Calculated properties

compound, case, functional, remark, solute segregation energy to the lowest-energy site from a substitutional site in bulk Mo (negative if bound) [eV]
Rh at the Σ13 (510)[001] symmetric tilt grain boundary in bcc Mo, one solute atom per 0.76 nm², PBEsol, the same calculation in r2SCAN missed its lab check, -0.94